DFT results

PBE+D3(BJ) gives ScIn2P2As in P-6m2 (external pressure of 4.5 GPa) a change in cell volume of -9.787 %.
PBEsol predicts that HfTiSnSiO8 in I-4m2 (external pressure of 8 GPa) has a change in cell volume of -3.435 %.
PBEsol predicts that LiInCl4 (lithium indium chloride) in R-3m (external pressure of 4 GPa) has a change in cell volume of -8.855 %.
PBEsol predicts that KLiTa2O6 in R32 (at 4 GPa) has a change in cell volume of -2.818 %.